{"formula": "gas-phase reaction Si(CH3)3(NHSi(CH3)3) + SiH(OSiH3)3 → Si(CH3)3(Si(OSiH3)3) + Si(CH3)3(NH2)", "case": "second reactant: a molecular model of a hydride; surface modeled: silica", "xc": "ωB97M-V//ωB97X-D3(BJ)", "Eckart transmission coefficient for the highest-energy transition state at 100 °C": 1, "Eckart transmission coefficient for the highest-energy transition state at 200 °C": 1, "Eckart transmission coefficient for the highest-energy transition state at 300 °C": 1, "Eckart transmission coefficient for the highest-energy transition state at 400 °C": 1}
{"formula": "the gas-phase reaction SiCl(CH3)3 + Si(OH)2(OSiH3)2 → Si(CH3)3(OSi(OH)(OSiH3)2) + HCl", "case": "second reactant: a molecular model of a geminal silanol; surface modeled: silica", "xc": "ωB97M-V//ωB97X-D3(BJ)", "Eckart transmission coefficient for the highest-energy transition state at 100 °C": 1, "Eckart transmission coefficient for the highest-energy transition state at 200 °C": 1, "Eckart transmission coefficient for the highest-energy transition state at 300 °C": 1, "Eckart transmission coefficient for the highest-energy transition state at 400 °C": 1}
{"formula": "gas-phase ligand exchange Rh(CH2CHCHCH2)Cp + AlH3 → RhH(CH2CHCHCH2) + AlH2Cp", "xc": "ωB97M-V//ωB97X-D3(BJ)", "Eckart transmission coefficient for the highest-energy transition state at 100 °C": 1, "Eckart transmission coefficient for the highest-energy transition state at 200 °C": 1, "Eckart transmission coefficient for the highest-energy transition state at 300 °C": 1, "Eckart transmission coefficient for the highest-energy transition state at 400 °C": 1}
{"formula": "the gas-phase reaction HCl + Si(NH2)4 → NH3 + SiCl(NH2)3", "case": "second reactant: a molecular model of an amino group; surface modeled: silicon nitride", "xc": "ωB97M-V//ωB97X-D3(BJ)", "Eckart transmission coefficient for the highest-energy transition state at 100 °C": 1, "Eckart transmission coefficient for the highest-energy transition state at 200 °C": 1, "Eckart transmission coefficient for the highest-energy transition state at 300 °C": 1, "Eckart transmission coefficient for the highest-energy transition state at 400 °C": 1}